{"formula": "Ti12Cu3Ni", "sg": "I4/mmm", "xc": "HSE06 hybrid DFT", "remark": "doubtful: it includes the strain energy of another functional's geometry", "Ti3Cu–Ti3Ni mixing energy (P4/mmm endmembers as reference) [meV/atom]": 6.121}